DFT results

[PBEsol+D3] Al2Ga6N5P3 (space group Pm): computed electronic gap between occupied and empty levels = 0.083 eV
[HSE12s] (10-10) hexagonal Laves phase V2Zr surface, 13.4 Å film: computed band gap = 0.00 eV [experiment: bulk V2Zr (Fd-3m): band gap 0 eV (a metal, no gap)]
[HSE12s] (100) Zr5Mg4 surface (space group I4/mmm), 14.1 Å film: near-Fermi-level density of states (DOS, window half-width ≈ 0.2 eV) = 0.892 states/eV per atom
[mBEEF] (100) PtRh2 surface (space group I4/mmm), 6.8 Å film: near-Fermi-level density of states (DOS, window half-width ≈ 0.2 eV) = 1.675 states/eV per atom